Computed values

AlPd$_{2}$Hf [P4/mmm] by PBEsol+DMFT → calculated electronic band gap 0.00 eV [observed: AlPd2Hf (L2_1, Fm-3m): band gap 0 eV (a metal, no gap)]
NaGeN [P6$_{3}$mc] by AM05 → calculated electronic band gap 1.71 eV